Simulation summary

Within PBEsol, TiRuFeGe in F4̄3m (+1.5% [001] uniaxial strain) is found to have an E_strain of 2.807 meV/atom and a stress along the uniaxial loading direction (positive for tension) of 4.616 GPa.

Within r2SCAN+D3(BJ), cinnabar (mercury(II) sulfide) in P3₂21 (-1.5% equibiaxial strain in (101̄0)) is found to have an E_strain of 1.695 meV/atom and a direction-averaged in-plane stress σ_ip (positive for tension) of -0.730 GPa.

AsOF in Pna21 (+3% uniaxial strain along [001]) was studied in r2SCAN+D3(BJ), where its E_strain equals 1.010 meV/atom and its stress along the uniaxial loading direction (positive for tension) equals 0.640 GPa.

H₂HgNCl in Pmma (+1% [010] uniaxial strain) was studied in MACE-MPA-0+D3(BJ) (machine-learned potential), where its E_strain equals 0.120 meV/atom and its stress along the uniaxial loading direction (positive for tension) equals 0.246 GPa.

AlB₃N₄ in P4̄3m (-3% [111] uniaxial strain) was studied in r2SCAN, where its E_strain equals 14.62 meV/atom and its stress along the uniaxial loading direction (positive for tension) equals -22.22 GPa.

GaBAs₂ in P3m1 (+2.4% equibiaxial strain in (0001)) was studied in PET-OMAD-S+D3(BJ) (machine-learned potential), where its E_strain equals 12.37 meV/atom and its direction-averaged in-plane stress σ_ip (positive for tension) equals 4.402 GPa.

SnGeSi₄ in I4̄m2 ([110]–[001] shear strain: +3.6%) was studied in PET-OMAD-S (machine-learned potential), where its E_strain equals 4.231 meV/atom and its shearing stress equals 1.673 GPa.

CdZnSe₂ in P4̄m2 (+1% equibiaxial strain in (001)) was studied in PBEsol, where its E_strain equals 0.746 meV/atom and its direction-averaged in-plane stress σ_ip (positive for tension) equals 0.561 GPa.

In4GaPAs4 in R3m (+4.5% biaxial strain in the (0001) plane) was studied in r2SCAN, where its E_strain equals 39.88 meV/atom and its direction-averaged in-plane stress σ_ip (positive for tension) equals 4.936 GPa.

Within PET-MAD-S 1.6+D3(BJ) (machine-learned potential), KCaI₂Br in P1 (+1% equibiaxial strain in (001)) is found to have an E_strain of 0.541 meV/atom and a direction-averaged in-plane stress σ_ip (positive for tension) of 0.180 GPa.

Within non-SCC DFTB (tight binding), SiO2 in Ibam (-2.4% uniaxial strain along [100]) is found to have an E_strain of 1.109 meV/atom and a stress along the uniaxial loading direction (positive for tension) of -1.149 GPa.

CsK₂RbAu₂P₂ in Pm (+2% equibiaxial strain in (001)) was studied in r2SCAN+D3(BJ), where its E_strain equals 1.731 meV/atom and its direction-averaged in-plane stress σ_ip (positive for tension) equals 0.448 GPa.

SnSi₇ in R3 (+1.5% equibiaxial strain in (0001)) was studied in optPBE-vdW, where its E_strain equals 3.854 meV/atom and its direction-averaged in-plane stress σ_ip (positive for tension) equals 2.018 GPa.

Within PBEsol, rutile SnO2 in P42/mnm (+3.6% uniaxial strain along [001]) is found to have an E_strain of 13.43 meV/atom and a stress along the uniaxial loading direction (positive for tension) of 9.648 GPa.

CdZn2SSe2 in Cm (+1% uniaxial strain along [100]) was studied in rev-vdW-DF2, where its E_strain equals 1.202 meV/atom and its stress along the uniaxial loading direction (positive for tension) equals 0.872 GPa.

Cd2HgZnTe4 in P3m1 (+6.75% shear strain between [0001] and [11-20]) was studied in r2SCAN, where its E_strain equals 6.066 meV/atom and its shearing stress equals 0.852 GPa.